First-principles data

* CsCl-type SrTe in Pm-3m: DFT-LDA median photon energy hν for optical transitions 4.066 eV, harmonic mean of the directional hole effective masses 0.261 mₑ
* zircon-type ScVO4: GGA-PBEsol median photon energy hν for optical transitions 6.330 eV
* BaCaAl4O8 in Pm, biaxial ε∥ = -0.75%, (100) plane: GGA-PBEsol median photon energy hν for optical transitions 11.12 eV, E_strain 1.241 meV/atom, mean in-plane stress σ∥ (positive = tensile) -2.090 GPa
* Mg4ZnHgAs4 in P3m1, -1.5% uniaxial strain along [0001]: TPSS median photon energy hν for optical transitions 2.939 eV, E_strain 1.575 meV/atom, σ_uniaxial (tensile > 0) -1.279 GPa
* stannite Cu2ZnGeS4 in I-42m: GGA-PBEsol median photon energy hν for optical transitions 4.260 eV
* α-SeO2: M11-L median photon energy hν for optical transitions 7.705 eV
* Ge3SeTe2 in I4/mmm: GW (G0W0 from HSE06) median photon energy hν for optical transitions 1.316 eV
* ZnHgV2O7 in C2/m, C2 ordering, 67% unlike pairs: HSE median photon energy hν for optical transitions 7.054 eV
* BaAgPO4 in I-4: r²SCAN median photon energy hν for optical transitions 11.00 eV
* AgVO3 in C2/m, in the unit cell of AgTaO3: GGA-PBEsol median photon energy hν for optical transitions 4.411 eV
* CsCuC2 in P4/mmm, in the unit cell of RbCuC2: GGA-PBEsol median photon energy hν for optical transitions 4.238 eV
* CsBrI6 in R-3m: r²SCAN median photon energy hν for optical transitions 3.093 eV
* tetragonal BiOBr, biaxial ε∥ = -4.5%, (001) plane: rev-vdW-DF2 median photon energy hν for optical transitions 5.482 eV, E_strain 40.96 meV/atom, mean in-plane stress σ∥ (positive = tensile) -7.034 GPa
* LaAlO3 in Pm-3m, in the unit cell of LaGaO3: GGA-PBEsol median photon energy hν for optical transitions 8.015 eV
* FrRbK2Cl4 in P2/m: r²SCAN median photon energy hν for optical transitions 11.09 eV
* Se in Cmcm: r²SCAN+D3(BJ) median photon energy hν for optical transitions 2.746 eV